First-principles data

ZnLiF3 [Cmcm, #63], P = 4 GPa
functional: GGA-PBE
maximum first-shell bond length around fluorine: 2.080 angstrom
relative volume change: -5.852 %

monoclinic CuF2, -4.5% axial strain in the [001] direction
functional: GGA-PBE
remark: not the ground state
maximum first-shell bond length around fluorine: 1.940 angstrom

PdCuNa4F8 [P-1, #2], +1.2% isotropic strain within the (001) plane
functional: r²SCAN
maximum first-shell bond length around fluorine: 1.984 angstrom
relative change in the (001) interplanar spacing: -1.243 %

InOF [Fddd, #70]
functional: GGA-PBE
maximum first-shell bond length around fluorine: 2.155 angstrom

CuNa2F4 [P2_1/c, #14], -0.75% isotropic strain within the (100) plane
functional: GGA-PBEsol
maximum first-shell bond length around fluorine: 1.928 angstrom
relative change in the (100) interplanar spacing: 0.624 %

ordered GaHf0.5Zr0.5P2F [Imm2, #44], P = 2 GPa
functional: GGA-PBEsol
maximum first-shell bond length around fluorine: 2.185 angstrom
relative volume change: -2.263 %